Calculated properties

compound; space group; theory; calculated band gap [eV]
trigonal kalsilite (KAlSiO4); -; HSE06 hybrid DFT; 6.4
SrY2Se4; Pnma; HSE06 hybrid DFT; 2.3
Sr3In2O6; I4/mmm; HSE06 hybrid DFT; 2.3
In2SbP; I-42d; HSE06 hybrid DFT; 0.7